Calculated properties

| compound | case | functional | remark | result |
|---|---|---|---|---|
| amorphous SiO2 with an OH coverage of 4.1 nm⁻² | etch step (*O)3Si(OH) + HF(g) → (*O)3SiF + H2O(g) (HF replacing OH, with a neighbouring group of the surface as the proton's relay), initial Si site coordination: 4 O at 1.60/1.63/1.64/1.64 Å, A_cell = 1.45 nm² | transition-state theory on rev-vdW-DF2//r2SCAN+rVV10 | r2SCAN+rVV10 missed its lab check on barriers; one patch of a glass that a learned potential made; one site of one small amorphous model; the surface is metastable, as it has a lower form | log10 of the rate in s⁻¹ at which a free site reacts over the barrier with the gas at 1 Torr, 25 °C -13.8; log10 of the rate in s⁻¹ at which a free site reacts over the barrier with the gas at 1 Torr, 250 °C -7.3; log10 of the rate in s⁻¹ at which a free site reacts over the barrier with the gas at 1 Torr, 600 °C -3.8; log10 of the unimolecular rate constant in s⁻¹ at 25 °C, adsorbed state to transition state -11.8; log10 of the unimolecular rate constant in s⁻¹ at 250 °C, adsorbed state to transition state -1.7; log10 of the unimolecular rate constant in s⁻¹ at 600 °C, adsorbed state to transition state 3.6 |
| hydrogen-terminated Si(001)-2×1 surface with SB steps in the rebonded configuration | reaction Si3H8(g) + H* → SiH3* + Si2H6(g) (exchange with a surface group; the molecule's Si atom gives one of its own H atoms to the leaving group, and takes the surface's) at a surface Si atom that is rebonded to a step, cell cross-section 4.73 nm² parallel to the surface | transition-state theory on HSE06-D3(BJ)//r2SCAN+rVV10 | not checked against measurements; a lower path may exist | decadic logarithm of the rate per available site in 1/s, from the gas phase over the barrier, at 1 Torr and 400 °C -8.7; decadic logarithm of the rate per available site in 1/s, from the gas phase over the barrier, at 1 Torr and 600 °C -6.4; decadic logarithm of the rate per available site in 1/s, from the gas phase over the barrier, at 1 Torr and 800 °C -4.9; decadic logarithm of the rate per available site in 1/s, from the gas phase over the barrier, at 1 Torr and 1000 °C -3.8; log10 of the rate coefficient in s⁻¹ for crossing the barrier out of the adsorbed state at 400 °C -1.4; log10 of the rate coefficient in s⁻¹ for crossing the barrier out of the adsorbed state at 600 °C 1.8 |